Mn$_2$Ni$_4$Zn$_3$ in C2/m, (001) slab, d$_{slab}$ = 22.1 Å; AM05; work function 3.85 eV
Ca$_2$Cu$_2$Si in C2/c; GGA-PBEsol; B$_0$ 63 GPa
TiRuAgAl in I$\bar{4}$m2, (100) slab, d$_{slab}$ = 5.6 Å; HSE; calculated energy band gap 0.00 eV
CoPt2Cu4 in P1; MACE-MPA-0 (machine-learned potential); cell volume per atom 13.1 Å³/atom
ordered TiW$_{0.5}$Mo$_{0.5}$S$_4$ in Imm2, neutral interstitial H (H$_{i}$), 24-atom supercell, referenced to the pure elements; optPBE-vdW (remark: doubtful: it includes the strain energy of another functional's geometry); formation enthalpy 0.19 eV
Zr$_5$In$_3$ in Fmmm; GGA-PBEsol (remark: without LO-TO splitting); highest phonon wavenumber at q = 0 (without LO–TO splitting) 188 cm-1
Sr$_3$In$_2$P$_4$ in Pnnm, (001) slab, d$_{slab}$ = 4.3 Å; r²SCAN; ionization potential (IP) 3.88 eV
BaLaRu$_2$Ge$_2$ in P4mm, neutral Ge-site vacancy (V$_{Ge}$) (site 2 of 2), 24-atom supercell, referenced to the pure elements; GGA-PBEsol; formation enthalpy 3.56 eV
Rh$_5$GaS$_8$ in I$\bar{4}$m2, neutral Rh-site vacancy (V$_{Rh}$) (6-fold site), 28-atom supercell, referenced to the pure elements; r²SCAN; formation enthalpy 1.53 eV
ordered CdS$_{0.25}$Se$_{0.75}$ in Pmm2, neutral S antisite on the Se site (S$_{Se}$) (site 2 of 2), supercell size: 32 atoms; HSE; calculated max. energy gap near E$_F$ 1.603 eV; calculated energy gap between occupied and unoccupied states 1.603 eV
Ru$_2$PtGa$_3$ in P4/mmm, Co-for-Ru substitution (Co$_{Ru}$), 1 in every 8 substituted; r²SCAN; D(E) averaged from about 0.4 eV below to about 0.4 eV above E$_F$ 0.365 states/eV per atom
YAu$_2$GaAl in P4/nmm; GGA-PBEsol; D(E) averaged from about 0.4 eV below to about 0.4 eV above E$_F$ 0.451 states/eV per atom
ordered In$_{0.5}$Al$_{0.5}$Sb in R3m, (11$\bar{2}$0) slab, d$_{slab}$ = 9.0 Å; HSE06@PBE; ionization potential (IP) 5.01 eV
RhPd$_2$Cu$_5$ in I4/mmm, (100) slab, d$_{slab}$ = 7.6 Å; LDA; work function 5.20 eV
ZnTe in P63mc, (10-10) surface, 7.4 Å film; r²SCAN; ionization potential (IP) 5.41 eV [observed: ZnTe (phase not stated): ionisation energy 5.76 eV (photothreshold)]
MoPt$_2$ in Immm, (110) slab, d$_{slab}$ = 11.3 Å; r²SCAN; average distance from each atom to its closest neighbor 2.674 Å; separation of the film's two opposite outermost atomic planes 9.056 Å; minimum atomic pair distance r$_{min}$ 2.600 Å
KAlS2 in C2, neutral S vacancy (4-fold site), 32-atom cell; B1WC; calculated max. energy gap near E$_F$ 3.512 eV; calculated energy gap between occupied and unoccupied states 3.512 eV
Sc$_6$Zr$_2$O in C2/m, (100) slab, d$_{slab}$ = 11.6 Å; GGA-PBEsol; D(E) averaged from about 0.2 eV below to about 0.2 eV above E$_F$ 1.151 states/eV per atom
Ca6Cu6As3PSb2 in P-6; GGA-PBEsol; enthalpy of formation -0.73 eV/atom
ordered GaSe$_{0.5}$S$_{0.5}$ in R3m, two-dimensional crystal, 3 ML; rev-vdW-DF2; calculated direct band gap 1.311 eV
Ca$_2$YAgSe$_4$ in P2/m; MS-PBEl; conduction-band effective mass 0.48 mₑ
TiAu$_2$Zn$_2$ in Cmcm; HSE (remark: doubtful: it includes the strain energy of another functional's geometry); enthalpy of formation -0.28 eV/atom
Ti$_5$GeSb$_2$ in I4/mcm, (101) slab, d$_{slab}$ = 11.5 Å; GGA-PBEsol; D(E) averaged from about 0.2 eV below to about 0.2 eV above E$_F$ 1.130 states/eV per atom
chalcopyrite cadmium germanium phosphide; HSE12; calculated max. energy gap near E$_F$ 1.986 eV; calculated energy gap between occupied and unoccupied states 1.986 eV [observed: band gap 1.8 eV (chalcopyrite, 298 K)]
ThRh$_2$B$_2$C in I4/mmm, (100) slab, d$_{slab}$ = 3.8 Å; HSE; calculated energy band gap 0.00 eV
γ-Ti3O5 in C2/c; PBEsol+U (remark: doubtful: the average over energy may be far from the value at the Fermi level itself, and can even change the other way); D(E) averaged from about 0.4 eV below to about 0.4 eV above E$_F$ 0.453 states/eV per atom
CuPtSb in F$\bar{4}$3m; PET-OMAD-S (machine-learned potential); enthalpy of formation -0.18 eV/atom
Sc3InS6 in R3, Se substituting for S (site 2 of 2), 1 in 24; HSE; calculated max. energy gap near E$_F$ 2.343 eV; calculated energy gap between occupied and unoccupied states 2.343 eV
Pd$_3$NiSe$_8$ in C2/m, two-dimensional crystal, 2 ML; LDA; work function 5.27 eV
ZrIr2Co in C2/m; GGA-PBEsol; calculated energy band gap 0.00 eV
hafnium diselenide in R$\bar{3}$m, two-dimensional crystal, 4 ML; r2SCAN+D3(BJ); cleavage energy E$_{cl}$ 0.34 J m-2
antimony trisulfide, two-dimensional crystal; sX-LDA; ionization potential (IP) 5.44 eV